First-principles data

COS adsorbed on bare TiN(100), coverage 0.86 per nm², intact
functional: rev-vdW-DF2
shortest bond from adsorbate O to surface Ti: 2.12 Å